Simulation summary

As7Cu24IS32 (space group Cm) was studied in r2SCANh, where its net moment equals 0.00 μB per atom.

Within r²SCAN, CrO6Ti2 (space group P42/mnm) (remark: the magnetic order is undecided) is found to have a net moment of 0.22 μB per atom.

Mg15PbTe16 (space group P-4m2) was studied in r²SCAN, where its net moment equals 0.00 μB per atom.

calcium oxide (space group P63/mmc) was studied in HSE06, where its net moment equals 0.00 μB per atom.

Within r²SCAN, Zr2Pt2InSb (space group P-4m2) is found to have a net moment of 0.00 μB per atom.

CaO8Pa2Th (space group P4/mmm) was studied in r²SCAN, where its net moment equals 0.00 μB per atom.

BaCsF3 (space group Pnma) was studied in r²SCAN, where its net moment equals 0.00 μB per atom.

Cl6Na2V (space group R-3) was studied in r2SCAN+rVV10, where its net moment equals 0.11 μB per atom.